First-principles data

| Compound | Case | Method | Remark | Result |
|---|---|---|---|---|
| amorphous InGaO_x (In/Ga = 2/1) | O atom (bonded to 1 In and 2 Ga; 3.89 Å from the defect) at an O vacancy holding one H (charge -1; as H on metal; the missing O was bonded to 4 In; nearest metals In at 2.1 Å, In at 2.2 Å, In at 2.3 Å, In at 2.4 Å and Ga at 2.7 Å) | DFT-r2SCAN | such values missed their lab check; a learned potential made the glass; it may ionize in a larger cell; metals trap two of the electrons, and in HSE06 such forms are almost never as stable as charge +1 | nuclear quadrupole coupling constant C_Q of ¹⁷O 4.44 MHz; asymmetry η<sub>Q</sub> of the quadrupole coupling tensor 0.34 |
| amorphous Ga-Zn oxide (Ga:Zn = 1:5) | O atom (bonded to 1 Ga and 3 Zn; 3.03 Å from the defect) at interstitial H (charge +1; as a hydroxyl; nearest metals Zn at 2.4 Å, Zn at 2.4 Å, Zn at 2.5 Å, Zn at 2.5 Å and Zn at 2.7 Å) | DFT-r2SCAN | such values missed their lab check; a learned potential made the glass; the sign means little, as η is near 1 | nuclear quadrupole coupling constant C_Q of ¹⁷O -1.09 MHz; asymmetry η<sub>Q</sub> of the quadrupole coupling tensor 0.99 |
| amorphous In-Ga oxide (In:Ga = 1:5) | O atom (bonded to 3 Ga; 2.50 Å from the defect) at interstitial H (charge -1; as H on metal; nearest metals Ga at 1.6 Å, Ga at 2.3 Å, Ga at 2.4 Å, Ga at 2.8 Å and Ga at 3.0 Å) | LAK on r2SCAN geometries | such values missed their lab check; a learned potential made the glass; usually not the lowest form at this charge | nuclear quadrupole coupling constant C_Q of ¹⁷O 5.38 MHz |
| amorphous In-Ga-Zn-O (In:Ga:Zn = 1:4:1) | O atom (bonded to 1 In and 2 Ga; 3.75 Å from the defect) at interstitial H (charge -1; as H on metal; nearest metals Zn at 1.7 Å, Zn at 1.7 Å, Ga at 2.6 Å, Ga at 3.1 Å and In at 3.3 Å) | LAK on r2SCAN geometries | such values missed their lab check; a learned potential made the glass; usually not the lowest form at this charge | nuclear quadrupole coupling constant C_Q of ¹⁷O 4.81 MHz |
| amorphous In-Ga-Zn-O (In:Ga:Zn = 3:2:1) | O atom (bonded to 2 In and 1 Zn; to 2 In and 2 Zn without the defect; 2.84 Å from the defect) at interstitial H (charge +1; as a hydroxyl; nearest metals Ga at 2.4 Å, Zn at 2.4 Å, Zn at 2.6 Å, In at 2.6 Å and In at 2.7 Å) | DFT-r2SCAN | such values missed their lab check; a learned potential made the glass | nuclear quadrupole coupling constant C_Q of ¹⁷O 4.87 MHz; asymmetry η<sub>Q</sub> of the quadrupole coupling tensor 0.22 |
| amorphous In-Ga-Zn-O (In:Ga:Zn = 1:1:2) | O atom (bonded to 4 Zn; 3.70 Å from the defect) at an O vacancy with one H 3.7 Å away (charge -1; as H on metal; the missing O was bonded to 2 Ga and 1 Zn; the metals nearest to the vacant site are Zn at 1.4 Å, In at 1.9 Å, Zn at 2.3 Å, Ga at 3.0 Å and Zn at 3.3 Å) | LAK on r2SCAN geometries | such values missed their lab check; a learned potential made the glass; metals trap two of the electrons, and in HSE06 such forms are almost never as stable as charge +1 | nuclear quadrupole coupling constant C_Q of ¹⁷O 1.10 MHz |
| amorphous InZnO_x (In/Zn = 1/5) | O atom (bonded to 1 In and 3 Zn; 3.16 Å from the defect) at an O vacancy (charge +2; the missing O was bonded to 4 Zn; nearest metals Zn at 2.1 Å, Zn at 2.4 Å, Zn at 2.5 Å, Zn at 3.1 Å and Zn at 3.2 Å) | DFT-r2SCAN | such values missed their lab check; a learned potential made the glass; includes a lasting rearrangement of the glass | nuclear quadrupole coupling constant C_Q of ¹⁷O 4.64 MHz; asymmetry η<sub>Q</sub> of the quadrupole coupling tensor 0.19 |
| amorphous InZnO_x (In/Zn = 1/1) | O atom (bonded to 3 In; to 3 In and 1 Zn without the defect; 2.33 Å from the defect) at an O vacancy (charge +2; the missing O was bonded to 4 In; nearest metals In at 1.7 Å, In at 2.5 Å, In at 2.7 Å, In at 2.7 Å and Zn at 3.5 Å) | DFT-r2SCAN | such values missed their lab check; a learned potential made the glass; the structure isn't a minimum in HSE06 | nuclear quadrupole coupling constant C_Q of ¹⁷O 5.80 MHz; asymmetry η<sub>Q</sub> of the quadrupole coupling tensor 0.35 |
| amorphous Ga2O3 | O atom (bonded to 3 Ga; 3.20 Å from the defect) at an O vacancy holding two H (charge 0; as two H on metals; the missing O was bonded to 3 Ga; nearest metals Ga at 1.7 Å, Ga at 2.1 Å, Ga at 2.9 Å, Ga at 3.2 Å and Ga at 3.5 Å) | DFT-r2SCAN | such values missed their lab check; a learned potential made the glass | nuclear quadrupole coupling constant C_Q of ¹⁷O 5.77 MHz; asymmetry η<sub>Q</sub> of the quadrupole coupling tensor 0.17 |
| amorphous In-Ga-Zn oxide (In:Ga:Zn = 2:3:1) | O atom (bonded to 2 Ga and 1 Zn; 3.15 Å from the defect) at an O vacancy holding two H (charge 0; as two H on metals; the missing O was bonded to 2 In and 1 Ga; nearest metals Ga at 1.8 Å, In at 2.1 Å, In at 2.5 Å, Ga at 3.0 Å and Zn at 3.0 Å) | HSE06 on r2SCAN geometries | such values missed their lab check; a learned potential made the glass | nuclear quadrupole coupling constant C_Q of ¹⁷O 6.09 MHz |
| amorphous InGaO_x (In/Ga = 1/1) | O atom (bonded to 2 In and 1 Ga at 1.91 to 2.13 Å), quenched, defect-free, sample ID 6 | DFT-r2SCAN | such values missed their lab check; a learned potential made the glass | nuclear quadrupole coupling constant C_Q of ¹⁷O 4.79 MHz; asymmetry η<sub>Q</sub> of the quadrupole coupling tensor 0.70 |
| amorphous In-Zn oxide (In:Zn = 2:1) | O atom (bonded to 3 In at 2.14 to 2.18 Å), defect-free, quenched sample 7 | DFT-r2SCAN | such values missed their lab check; a learned potential made the glass | nuclear quadrupole coupling constant C_Q of ¹⁷O 4.30 MHz; asymmetry η<sub>Q</sub> of the quadrupole coupling tensor 0.83 |
| amorphous GaZnO_x (Ga/Zn = 5/1) | O atom (bonded to 3 Ga at 1.84 to 1.86 Å) (the higher in coupling of 2 such), quenched, defect-free, sample ID 6 | HSE06 on r2SCAN geometries | such values missed their lab check; a learned potential made the glass | nuclear quadrupole coupling constant C_Q of ¹⁷O 6.33 MHz |
| amorphous Ga-Zn oxide (Ga:Zn = 2:1) | O atom (bonded to 2 Ga and 1 Zn; 3.45 Å from the defect) at an O vacancy with one H 3.4 Å away (charge +1; as H on metal; the missing O was bonded to 2 Ga and 1 Zn; the metals nearest to the vacant site are Ga at 1.7 Å, Ga at 2.0 Å, Zn at 2.1 Å, Ga at 3.3 Å and Zn at 3.4 Å) | DFT-r2SCAN | such values missed their lab check; a learned potential made the glass | nuclear quadrupole coupling constant C_Q of ¹⁷O 4.63 MHz; asymmetry η<sub>Q</sub> of the quadrupole coupling tensor 0.10 |
| amorphous In-Ga-Zn-O (In:Ga:Zn = 4:1:1) | O atom (bonded to 4 In; 3.12 Å from the defect) at an O vacancy with one H 3.5 Å away (charge -1; as H on metal; the missing O was bonded to 2 In and 1 Ga; the metals nearest to the vacant site are In at 1.7 Å, In at 1.8 Å, In at 2.1 Å, In at 3.0 Å and In at 3.6 Å) | DFT-r2SCAN | such values missed their lab check; a learned potential made the glass; it may ionize in a larger cell; metals trap two of the electrons, and in HSE06 such forms are almost never as stable as charge +1 | nuclear quadrupole coupling constant C_Q of ¹⁷O -3.02 MHz; asymmetry η<sub>Q</sub> of the quadrupole coupling tensor 0.51 |
| amorphous InZnO_x (In/Zn = 1/2) | O atom (bonded to 1 In and 3 Zn; 2.67 Å from the defect) at an O vacancy (charge +2; the missing O was bonded to 2 In and 1 Zn; nearest metals In at 2.1 Å, Zn at 2.2 Å, In at 2.3 Å, Zn at 2.6 Å and Zn at 3.2 Å) | HSE06 on r2SCAN geometries | such values missed their lab check; a learned potential made the glass | nuclear quadrupole coupling constant C_Q of ¹⁷O -2.97 MHz |